First-principles data

K2NiPtF6 (potassium nickel platinum fluoride) (P4/m) by r2SCAN+U -> mean atomic volume 14.5 Å^3/atom
Na2Ba2SnO5 (sodium barium tin oxide) (P-4m2) by r²SCAN -> total magnetic moment per atom 0.00 μ_B/atom
Cs2FeO(AsO4) (Ama2) by r2SCAN+U -> theoretical density 4.08 g/cm^3, formation energy with respect to competing phases 7 meV per atom
Re3S2Br5 (R3) by r2SCAN+rVV10 -> formation enthalpy -0.51 eV/atom
K2PdO2 (potassium palladium oxide) (Immm) by r2SCAN+rVV10 -> theoretical density 4.56 g/cm^3, formation energy with respect to competing phases -88 meV per atom, cohesive energy per atom 3.63 eV/atom; vs expt.: density 4.436 g/cm³ (X-ray density, X-ray diffraction)
RbAuBr3Cl (Pc) by r2SCAN+rVV10 -> mean atomic volume 31.2 Å^3/atom
Ho3WN4 (holmium tungsten nitride) (Pm-3m) by r²SCAN -> theoretical density 11.66 g/cm^3, formation energy with respect to competing phases 236 meV per atom
CuMgGeO4 (Imma) by r²SCAN -> calculated bandgap energy 0.93 eV
TaXeF7 (P1) by r2SCAN+D4 -> theoretical density 4.54 g/cm^3
HgTiO3 (mercury titanate) (R-3c) by DFT-LDA -> total magnetic moment per atom 0.00 μ_B/atom
BaCe2ThO6 (barium cerium thorium oxide) (P-3m1) by r2SCAN+U -> theoretical density 7.48 g/cm^3, formation energy with respect to competing phases 37 meV per atom
TlPb4SbO6 (Cmm2) by r2SCAN+rVV10 -> shear modulus 13 GPa, Young's modulus (Y) 35 GPa
Sr3Ca2N10 (strontium calcium nitride) (C2/m) by GGA-PBE -> total magnetic moment per atom 0.00 μ_B/atom
intermetallic La2Ru2Cd (P4/mbm) by r²SCAN -> mean atomic volume 23.5 Å^3/atom
Ac2AlMoO6 (Fm-3m) by r²SCAN -> largest local moment 1.54 μB, volume magnetization μ_0M 0.00 T, energy gain of the FM state over the most stable alternative spin configuration -46.9 meV per magnetic atom
KMnVO4 (potassium manganese vanadium oxide) (Cmcm) by r2SCAN+U -> theoretical density 3.58 g/cm^3